Simulation summary

| Crystal | Case | Method | Remark | Result |
|---|---|---|---|---|
| Σ3 (111)[1$\bar{1}$0] symmetric tilt CSL boundary in CsCl-type RhAl with Rh substituted by Al | one antisite per 0.61 nm² of boundary area | PBEsol | not checked against measurements; the fracture surfaces are metastable | Rice-Wang change in work of separation per antisite atom, with the antisite atom at its most stable site on either fracture surface (negative = embrittling) -1.02 eV |
| Si substituting for Ni at the coincidence interface of Si-terminated NiSi2(111) with O-terminated α-quartz SiO2(0001) | Γ = 1/0.88 nm⁻² (antisite atoms), 7:4 surface-cell registry, azimuthal rotation 19.1°, SiO$_{2}$ strained 2.4% and 2.4% | r²SCAN | this method missed its lab check; an idealized interface, with no sites tried inside the SiO2; the partner has distorted; the conductor would break within itself first; the bare oxygen-rich face may have a lower form | Rice–Wang change in the work of separation per antisite atom on the NiSi$_{2}$ fracture surface (negative if embrittling) -1.48 eV; change in the work of separation per unit area, antisite atom on the NiSi$_{2}$ fracture surface -0.27 J/m2 |